* Pd at the coincidence interface of Rh(111) with β-Si3N4(0001), one solute atom per 1.56 nm², matched at 25:3 surface cells, rotated by 30°, Si3N4 strained by 2% and 2%: r2SCAN (remark: not checked against measurements; an idealized interface, with no sites tried inside the Si3N4) solute segregation energy to the lowest-energy site from a substitutional site in bulk Rh (negative if bound) -0.51 eV
* Rh(111)/Si-terminated 3C-SiC(111) coincidence interface containing Zn, one solute atom per 0.75 nm², matched at 4:3 surface cells, rotated by 30°, SiC strained by 0.7% and 0.7%: r2SCAN (remark: not checked against measurements; an idealized interface, with no sites tried inside the SiC) solute segregation energy to the lowest-energy site from a substitutional site in bulk Rh (negative if bound) -0.17 eV
* Ni at the fcc Rh Σ7 (321)[-111] symmetric tilt GB, substituting for Rh 2.4 Å from the boundary plane, one solute atom per 0.81 nm²: r2SCAN (remark: this method missed its lab check) solute binding energy relative to a substitutional site in bulk Rh, negative if bound -0.07 eV
* Mn at the coincidence boundary between Rh (111) and Ti (0001), substituting on the most compressed Rh site, one solute atom per 1.00 nm², matched at 16:13 surface cells, rotated by 13.9°, Ti strained by 1.6% and 1.6%: r2SCAN (remark: not checked against measurements; an idealized interface, with no sites tried inside the Ti) solute binding energy relative to a substitutional site in bulk Rh, negative if bound 0.02 eV
* Ni at the Rh(111)/TaN(0001) coincidence interface with N-terminated WC-type TaN, substituting for Rh 0.8 Å from the interface plane, one solute atom per 1.00 nm², matched at 16:13 surface cells, rotated by 13.9°, TaN strained by 1.5% and 1.5%: r2SCAN (remark: not checked against measurements; an idealized interface, with no sites tried inside the TaN) solute binding energy relative to a substitutional site in bulk Rh, negative if bound -0.33 eV
* In at the Rh(111)/α-quartz SiO2(0001) coincidence interface with O-terminated SiO2, substituting on the most open Rh site, one solute atom per 0.81 nm², matched at 13:4 surface cells, rotated by 13.9°, SiO2 strained by -1.5% and -1.5%: r2SCAN (remark: not checked against measurements; an idealized interface, with no sites tried inside the SiO2) solute binding energy relative to a substitutional site in bulk Rh, negative if bound -1.05 eV